DFT results

| crystal | symmetry | system | theory | electronic density of states near the Fermi level (within about 0.4 eV) [states/eV per atom] |
|---|---|---|---|---|
| PPt$_{5}$Sc | P4/mmm, #123 | neutral Pt on the Sc site, 28-atom cell | BEEF-vdW | 0.467 |
| HfMoN$_{2}$ | P312, #149 | W replacing Mo (site 1 of 3), 1 in 9 | r2SCAN-L | 0.332 |